We ran DFT (PBEsol) on monoclinic Zn₂Si₂Bi₃Sb (C2) and found that its crystallographic density Dx is 6.622 g cm⁻³, its average nearest-neighbour interatomic distance is 2.636 Å, its lattice parameter a is 13.66 Å, its cell length b is 6.219 Å, its unit cell dimension c is 6.174 Å and its conventional unit-cell parameter β is 116.5 °.